{"compound": "initially clean Si(100)-p(2×2) with buckled dimers after adsorption of 0.8 S atoms per nm²", "system": "1.18 nm² cell", "method": "r2SCAN+rVV10", "remark": "from a provisional projection", "initial-state average ICOHP of the back bonds to Si left unbroken, for surface Si that gains 1 added S neighbours [eV]": -5.59, "mean ICOHP of the intact Si–Si back bonds after modification, for surface Si bonded to 1 added S [eV]": -5.18}
{"compound": "4H-SiC(000-1), with one H on each top C atom, after replacing 1.0 H per nm² by I", "system": "0.98 nm² cell", "method": "r2SCAN+rVV10", "remark": "from a provisional projection; on the hexagonally stacked one of this polytype's two terraces", "⟨ICOHP⟩ of intact C–Si back bonds, before modification, surface C sites taking up 1 added I [eV]": -7.27, "back-bond strength as mean ICOHP after modification, intact C–Si bonds of surface C bonded to 1 added I [eV]": -7.26}